Computed values

Within HSE06, an O vacancy with 2 N in place of 2 O beside it near the interface of orthorhombic HfO2(100) on amorphous SiO2 (0.7 Å into the orthorhombic HfO2 from interface 1) (remark: one site in one model; the defect moves or rebonds away from this site; includes a wider rearrangement of the stack; this method missed its lab check) is found to have a thermodynamic transition level (0/-2) with respect to the valence band maximum of orthorhombic HfO₂ of 5.42 eV.